Simulation summary

formula, space group, case, functional, remark, result, measured
CaMgMn4O10, No. 38, -, r²SCAN, not the ground state, cell volume per atom 12.9 Å³/atom, -
Sc4Ag2InAl, No. 166, -, PET-OMat-S (machine-learned potential), -, softest optical mode frequency at q = 0 (negative if unstable) 51.46 cm^-1, -
VPb, No. 198, -, BEEF-vdW, -, ΔHf 0.61 eV per atom, -
MoRu2RhAl2, No. 99, -, PET-OMat-S (machine-learned potential), without LO-TO splitting, highest optical phonon frequency at Γ 337 cm^-1, -
NbCrW4CN5, Pm, -, r²SCAN, -, density of electronic states g(E) within roughly 0.4 eV on either side of the Fermi level 0.306 states/eV per atom; spin polarization P close to the Fermi level 24.32 %; largest on-site spin moment 2.520 μ_B, -
Ti6AlInN2, No. 123, -, r²SCAN, -, ΔHf -1.03 eV per atom, -
PbReF6, No. 166, -, HSE06, -, electron effective mass 1.05 m0, -
hexagonal MoSi2, -, "ε_[11-20] = -0.5%, uniaxial", Hartree-Fock, -, strong-absorption onset (α = 10 μm⁻¹) 6.423 eV; reflectance R at λ = 589 nm 28.88 %; refractive index at a wavelength of 589 nm 3.323; extinction coefficient at 589 nm 0.000; refractive index at a wavelength of 193 nm 4.862; extinction coefficient at 193 nm 0.148, "unstrained MoSi2 (C11b, I4/mmm): refractive index 4.755 (single crystal, at 590.4 nm, along c, ellipsometry)"
Rh2NiCuAl4, No. 38, -, PET-OMat-S (machine-learned potential), -, softest optical mode frequency at q = 0 (negative if unstable) 93.07 cm^-1, -
BaSiP2O8, No. 12, -2.4% (001) biaxial strain, HSE06, -, largest Ba–ligand distance in the first coordination shell 2.922 Å; strain component in the direction normal to (001) 1.190 %, -
Sn5CdTe6, C2/m, -, HSE06, -, calculated bandgap 0.00 eV, -
ZrNb3N4, No. 221, lattice fixed to that of ZrSc3N4, PBEsol, -, density of electronic states g(E) within roughly 0.2 eV on either side of the Fermi level 0.498 states/eV per atom, -
VFe3, No. 223, -, r²SCAN, doubtful, bulk modulus K 152 GPa, -
AsS, C2/c, at 3 GPa, HSE06+D3, -, largest S–ligand distance in the first coordination shell 2.227 Å; volumetric change -18.59 %, -
Ta2AsP, No. 44, Imm2 atomic arrangement with 33% mixed pairs, MS-B86bl, -, density of electronic states g(E) within roughly 0.4 eV on either side of the Fermi level 0.198 states/eV per atom, -
C5H8NO3PS, No. 14, under 4.5 GPa, HSE06+D3(BJ), -, calculated lowest direct bandgap 3.781 eV; hole conductivity effective mass (directional harmonic mean) 3.298 m0, -